Calculations on WMoTe4 [P-3m1] (+1.6% biaxial strain in the (0001) plane, other dimensions held) with rev-vdW-DF2 yield a directional harmonic mean hole mass ⟨1/m_h*⟩⁻¹ of 1.383 m_e and a ⟨σ_∥⟩ (tension positive) of 2.374 GPa. Calculations on GeSi5N8 [I-4] (+2% biaxial strain in the (110) plane, other dimensions held) with PBEsol (remark: doubtful) yield a directional harmonic mean hole mass ⟨1/m_h*⟩⁻¹ of 1.352 m_e. Calculations on cubic CuCo₄AlSe₈ (copper cobalt aluminum selenide) [No. 216] (uniaxial ε_[111] = -1.5%, ε_⊥ = 0) with PBE (remark: doubtful: the gap is so narrow that the bands may be inverted) yield a directional harmonic mean hole mass ⟨1/m_h*⟩⁻¹ of 0.698 m_e. With PBEsol, we obtain for triclinic Ge1 In8 O16 Si1 [No. 2] (P = 4 GPa) (remark: doubtful) a directional harmonic mean hole mass ⟨1/m_h*⟩⁻¹ of 4.941 m_e. With SCAN, we obtain for tetragonal Pb₂TiSnO₆ (lead titanium tin oxide) [No. 99] a directional harmonic mean hole mass ⟨1/m_h*⟩⁻¹ of 0.684 m_e. Calculations on trigonal C2 Si1 Zr1 [No. 156] with r2SCAN (remark: doubtful) yield a directional harmonic mean hole mass ⟨1/m_h*⟩⁻¹ of 0.426 m_e. Calculations on rhombohedral caesium germanium bromide [No. 160] (+2.25% shear deformation between [0001] and [112̄0]) with PBEsol yield a directional harmonic mean hole mass ⟨1/m_h*⟩⁻¹ of 0.052 m_e, a total energy per atom referenced to zero strain of 0.598 meV/atom and a σ_shear of 0.256 GPa. With rSCAN, we obtain for hexagonal scandium oxysulfide [No. 194] a directional harmonic mean hole mass ⟨1/m_h*⟩⁻¹ of 0.899 m_e. With LDA, we obtain for CuScCl4 [P2/m] (on the lattice of CuInCl4) (remark: doubtful) a directional harmonic mean hole mass ⟨1/m_h*⟩⁻¹ of 2.080 m_e. With PBE, we obtain for monoclinic ScGaO₃ (scandium gallium oxide) [No. 8] (-1.6% (010) biaxial strain) (remark: doubtful) a directional harmonic mean hole mass ⟨1/m_h*⟩⁻¹ of 2.255 m_e. Calculations on InGaP2 [Cm] (at 1.5 GPa) with PBE+D3 yield a directional harmonic mean hole mass ⟨1/m_h*⟩⁻¹ of 0.178 m_e. Calculations on monoclinic O6 Si2 Sn1 [No. 5] (+1.6% (001) biaxial strain) with GLLB-SC (remark: doubtful) yield a directional harmonic mean hole mass ⟨1/m_h*⟩⁻¹ of 3.798 m_e. Calculations on Ca2TiSnO6 [Fm-3m] with PBEsol (remark: doubtful) yield a directional harmonic mean hole mass ⟨1/m_h*⟩⁻¹ of 1.085 m_e. With PBEsol, we obtain for Mg2ZnO3 [C2/m] a directional harmonic mean hole mass ⟨1/m_h*⟩⁻¹ of 1.348 m_e. With PBEsol, we obtain for CsI [Fm-3m] (+1.5% biaxial strain in the (001) plane) a directional harmonic mean hole mass ⟨1/m_h*⟩⁻¹ of 1.184 m_e, a total energy per atom referenced to zero strain of 1.763 meV/atom and a ⟨σ_∥⟩ (tension positive) of 0.358 GPa. With GFN1-xTB (tight binding), we obtain for trigonal C6 Si5 Zr1 [No. 156] a directional harmonic mean hole mass ⟨1/m_h*⟩⁻¹ of 1.250 m_e, a stiffness matrix element C11 of 347.4 GPa, a stiffness matrix element C12 of 111.0 GPa, a stiffness matrix element C13 of 81.37 GPa and a stiffness matrix element C33 of 345.5 GPa. Calculations on cubic BST50 [No. 225] (uniaxial ε_[111] = -4.5%, ε_⊥ = 0) with PBE yield a directional harmonic mean hole mass ⟨1/m_h*⟩⁻¹ of 1.107 m_e. With PBEsol, we obtain for rhombohedral InGaAl₂O₆ (indium gallium aluminum oxide) [No. 146] (-1.2% (101̄0) biaxial strain) (remark: doubtful) a directional harmonic mean hole mass ⟨1/m_h*⟩⁻¹ of 1.736 m_e. With PBEsol, we obtain for YScGaN3 [Imm2] (at 10 GPa) a directional harmonic mean hole mass ⟨1/m_h*⟩⁻¹ of 0.457 m_e. Calculations on rhombohedral Bi2 Ge1 Sn1 Te5 [No. 160] with optB88-vdW yield a directional harmonic mean hole mass ⟨1/m_h*⟩⁻¹ of 0.674 m_e, an isotropic shear modulus μ (Hill approximation) of 13.00 GPa, a VRH-averaged elastic modulus E of 33.72 GPa, a stiffness matrix element C11 of 55.98 GPa and a stiffness matrix element C12 of 20.58 GPa. Calculations on Ga2AlN3 [Cc] (-1% biaxial strain in the (001) plane) with vdW-DF-cx yield a directional harmonic mean hole mass ⟨1/m_h*⟩⁻¹ of 0.481 m_e. Calculations on trigonal MgZn₂N₂ (magnesium zinc nitride) [No. 164] with LDA (remark: doubtful: the gap is so narrow that the bands may be inverted) yield a directional harmonic mean hole mass ⟨1/m_h*⟩⁻¹ of 0.118 m_e. With r2SCAN, we obtain for Mg5S3Se2 [R3m] a directional harmonic mean hole mass ⟨1/m_h*⟩⁻¹ of 0.794 m_e. Calculations on hexagonal W₃MoS₈ (tungsten molybdenum sulfide) [No. 187] (+1.2% (0001) biaxial strain) with PBE+D3(BJ) yield a directional harmonic mean hole mass ⟨1/m_h*⟩⁻¹ of 0.629 m_e, a total energy per atom referenced to zero strain of 4.326 meV/atom and a ⟨σ_∥⟩ (tension positive) of 3.427 GPa.